DFT results

cubic diamond (carbon), substitutional Ge atom next to a substitutional O atom (Ge_C–O_C), charge state 0, Cs symmetry by RPBE at r²SCAN's lattice -> average distance between the defect O atom and 2 neighboring C atoms 1.414 Å
divanadium nitride [P3̄1m], Ti diffusing by the vacancy mechanism, substituting for V, as a complex with a vacant V site by RPBE on r²SCAN geometries (remark: not checked against measurements) -> impurity–vacancy binding energy (positive if attractive) 0.01 eV
vapor-phase ligand metathesis of SiH₂(OCH₃)₂ with BH₃ giving SiH₃OCH₃ and BH₂OCH₃ by r²SCAN-D4//ωB97X-D3(BJ) (remark: not checked against measurements) -> H(products) − H(reactants) at 298 K -44.8 kJ/mol
HI adsorbate on Ir(111) predosed with 1.9 hfac per square nanometre, 1.61 nm² cell, hfac: hexafluoroacetylacetonate by rev-vdW-DF2 (remark: this method missed its lab check on clean surfaces) -> E_ad (negative = bound) -0.78 eV
amorphous indium gallium zinc oxide with an atomic ratio of In:Ga:Zn = 2:1:3, Zn atom (bonded to 4 O; 3.88 Å from the defect) at an O vacancy (charge 0; the missing O was bonded to 1 Ga and 2 Zn; nearest metals Ga at 1.4 Å, Zn at 1.5 Å, Zn at 2.1 Å, Zn at 3.1 Å and In at 3.5 Å) by LAK on r²SCAN geometries (remark: such values missed their lab check; a learned potential made the glass) -> C_Q(⁶⁷Zn) 14.0 MHz
rutile titanium dioxide [P4₂/mnm], substitutional Ru impurity at the Ti site (Ru_Ti), charge +1, spin 3/2, about D2h symmetry, nucleus: Ti with 6 O at 1.90 to 2.00 Å, 3.01 Å from the atom with the most spin, mean of 2 alike by r²SCAN on HSE06 geometries (remark: not checked against measurements) -> nuclear quadrupole coupling constant C_Q of ⁴⁷Ti -15.6 MHz
reaction RuCp2* → Ru(cyclo[CCHCHCHCH])(Cp)* + H* on Ru(0001) precovered with 7.5 CO per nm², surface cell area 1.59 nm² by harmonic transition-state theory on RPBE//rev-vdW-DF2 (remark: may be too fast, as any rise to the separated fragments isn't counted; the reactant is unbound in this method, so this means little) -> log10 of the rate constant of the forward reaction in s⁻¹ at 200 °C 8.6, log10 of the rate constant of the forward reaction in s⁻¹ at 300 °C 9.4, log10 of the rate constant of the forward reaction in s⁻¹ at 400 °C 10.0
amorphous In-Ga-Zn oxide (In:Ga:Zn = 5:1:3), Zn atom (bonded to 4 O at 1.92 to 2.04 Å) (the highest in coupling of 3 such), defect-free, quenched sample 5 by HSE06 on r²SCAN geometries (remark: such values missed their lab check; a learned potential made the glass) -> C_Q(⁶⁷Zn) 33.3 MHz
Si-Si bond-breaking attack of HF₂⁻(aq) on the Si(OH)₃-SiH₂SiH₃ cluster model of silicon, with 3 extra explicit water molecules and 1 M etchant, via an associative route by ωB97M-V/SMD//B3LYP-D4 (remark: this method missed its lab check) -> ΔG_RC relative to isolated reactants (T = 25 °C) 8.7 kJ/mol, Gibbs free energy change at 25 °C from the separated reactants to transition state 1 (Si-F bond-forming step) 51.3 kJ/mol, ΔG(INT) vs. separated reactants (adduct, 25 °C) 24.6 kJ/mol, Gibbs energy ΔG of the second TS (silicon–silicon bond cleavage and hydrogen transfer) relative to the separate reactants at 25 °C 44.0 kJ/mol, ΔG(separated reactants → product complex) at 25 °C -110.3 kJ/mol
amorphous indium gallium oxide with an atomic In:Ga ratio of 1:5, O atom (bonded to 1 In and 2 Ga; to 2 Ga without the defect; 3.52 Å from the defect) at an O vacancy (charge 0; the missing O was bonded to 1 In and 2 Ga; nearest metals Ga at 1.4 Å, In at 2.0 Å, Ga at 2.7 Å, Ga at 2.9 Å and Ga at 3.3 Å) by r²SCAN (remark: such values missed their lab check; a learned potential made the glass) -> ¹⁷O quadrupole coupling C_Q (eQV_zz/h) 5.37 MHz, asymmetry parameter η of the electric field gradient tensor 0.08
diamond cubic silicon, substitutional Ga atom next to Cr in an interstitial position (Ga_Si–Crᵢ), charge +1, spin 2, about Cs symmetry, nucleus: Ga with 4 Si at 2.33 to 2.54 Å and 1 Cr at 2.46 Å, part of the defect, 2.46 Å from the atom with the most spin by DD-PBE0 on HSE06 geometries -> Voronoi spin population of the atom -0.007 electrons
TaN [P-62m], Mo on Ta's site, the lowest of the inequivalent sites by r²SCAN (remark: not checked against measurements; may not be converged with the cell's size) -> dissolution energy of Mo with elemental bulk Mo and Ta as reference states 1.79 eV
free-standing (001) slab of tetragonal (P42/nmc) HfO₂ with 6 cation layers, Miller indices referred to a 3.6 × 3.6 × 5.2 Å cell, 4 H₂O adsorbed per 25 Å² surface cell on each side by one-shot HSE06 on r²SCAN+rVV10 orbitals and geometries (remark: not checked against measurements; it may have no barrier to the lower form; some molecules are loosely bound and turn easily; sensitive to the arrangement of H; only metastable; the k-mesh can miss a band edge) -> energy from the valence band maximum to the vacuum level (average of both surfaces) 8.18 eV, EA (average of both surfaces) 1.88 eV, calculated E_gap (counting any surface states) 6.29 eV
otherwise clean GaN(10-10), reaction SiH4(g) + NH2* → NH(SiH3)* + H2(g) (exchange with a surface group; the molecule's Si atom gives one of its own H atoms to the leaving group, and takes the surface's) at a surface Ga atom, a neighbouring N bears H, 1.32 nm² cell by r²SCAN+rVV10 (remark: the reference surface relaxed to a lower form; the surface rearranged as it relaxed) -> ZPE(adsorbed state before reaction) − ZPE(separated reactants) 0.09 eV
vacant O site in amorphous Ga–Sn oxide (Ga:Sn = 1:1), average over 3 sites with 2 Ga + 1 Sn around the O site, E_F at the CBM, relative to ½O₂ by HSE06 (remark: a learned potential made the glass; not checked against measurements; some of its traps are shallow in r2SCAN, and may ionise in a larger cell; at some sites another trap is over 1 eV lower) -> formation energy in charge state 0 3.52 eV
4H-silicon carbide [P6₃mc], substitutional P impurity at the Si site next to a substitutional vanadium impurity at the Si site, 4H polytype, charge 0, spin 1, on the quasi-cubic site of Si and the quasi-cubic site of Si, about C1 symmetry, nucleus: Si with 4 C at 1.84 to 1.90 Å, 3.09 Å from the atom with the most spin by HSE06 (remark: the isotropic part lacks core polarization) -> smallest-magnitude principal value of the ²⁹Si hyperfine tensor -16.5 MHz, intermediate-magnitude principal value of the ²⁹Si hyperfine tensor -16.7 MHz, largest-magnitude principal component of A(²⁹Si) -19.2 MHz
zincite (zinc oxide), substitutional Se impurity at the O site (Se_O), most stable geometry for each charge state by DD-r²SCAN (remark: not checked against measurements) -> lowest diagonal component of the elastic dipole tensor in its principal axes, for charge state +1 and a Fermi level at the valence band edge (positive if it swells the crystal) 13.3 eV, middle principal elastic dipole moment at charge +1, Fermi level at VBM (sign convention: positive expands the crystal) 18.7 eV, highest principal component of the elastic dipole tensor, P_max (charge state +1, Fermi level at the valence band maximum, positive for expansion of the host) 18.7 eV
NiSe₇Ta₂ [C2/m], structure optimized with r2SCAN, axes chosen so that c > a > b by HSE06 + Boltzmann transport with a constant relaxation time (remark: the same calculation in r2SCAN missed its lab check on Hall coefficients for a constant mean free path; without dispersion, so weakly bound layers or chains may lie too far apart; its Fermi surface is small, so slight doping could change this greatly; so anisotropic that a polycrystal's value can lie far from the mean) -> ordinary Hall coefficient R_0 in the weak-field limit at 295 K, averaged over directions (negative for electron-like carriers) 93.5 ×10⁻¹⁰ m³/C
reaction Co(tmeda)Cl2* → CoCl2* + tmeda* on Co/Si-terminated CoSi(100) precovered with 14.1 Si per nm², 1.56 nm² cell, tmeda: tetramethylethylenediamine by RPBE//rev-vdW-DF2 (remark: the surface itself rearranges; an adsorbed state may be short-lived; a lower path, on which other bonds change too, may exist; only an estimate, as no saddle converged; further bonds break past the saddle) -> transition-state energy relative to the adsorbed reactant 0.33 eV
amorphous indium gallium zinc oxide with an atomic ratio of In:Ga:Zn = 1:4:1, O atom (bonded to 2 In, 1 Ga and 1 Zn; 3.42 Å from the defect) at an O vacancy (charge 0; the missing O was bonded to 2 Ga; nearest metals Ga at 1.7 Å, Ga at 1.7 Å, Zn at 2.7 Å, Ga at 2.9 Å and Zn at 3.1 Å) by LAK on r²SCAN geometries (remark: such values missed their lab check; a learned potential made the glass) -> ¹⁷O quadrupole coupling C_Q (eQV_zz/h) -3.13 MHz
reaction 2 Ni(iPr-dad)2(g) + 6 Al(CH3)3(g) → Ni2Al3(s) + 3 AlH(CH3)2(g) + 12 CH3CCH(g) + 8 HCN(g) + 41/2 H2(g), iPr-dad: 1,4-diisopropyl-1,4-diazabutadiene by ωB97M-V with measured sublimation enthalpies and rev-vdW-DF2's formation energy of the solid (remark: this method missed its lab check) -> reaction enthalpy ΔH at T = 298 K 36.14 eV
the product complex of the gas-phase ligand exchange WOF4 + AlI3 → WOF3I + AlFI2, singlet by ωB97X-V -> Al–F separation for the bond created by the reaction 1.76 Å, MBO of the Al–F bond that forms in the reaction 0.73
Si dangling bond back-bonded to three O atoms near the SiO₂/Si(110) interface, 4.3 Å into the amorphous SiO2 from interface 2, total charge 0, reaction: Si-H + H2O → Si-OH + H2 by r²SCAN + transition-state theory with a kT/h prefactor (remark: one path at one site in one model; may include a change elsewhere in the stack; not checked against measurements) -> log10 k_−1 (k_−1 in s⁻¹, reverse step, ZPE-corrected) at 125 °C -14.6, log10 k_−1 (k_−1 in s⁻¹, reverse step, ZPE-corrected) at 400 °C -3.1
near-interface Si vacancy, HfO₂/SiO₂ on (001) Si, 3.0 Å beneath the top (001) surface of Si in contact with SiO₂, interface 1 by r²SCAN (remark: one site in one model; a nearby site is lower; a lower state of another sort isn't counted; the same calculation in HSE06 missed its lab check) -> thermodynamic transition level ε(+1/0) relative to the Si valence band maximum 0.05 eV, thermodynamic transition level ε(0/-1) relative to the Si valence band maximum 0.35 eV, thermodynamic transition level ε(-1/-2) relative to the Si valence band maximum 0.68 eV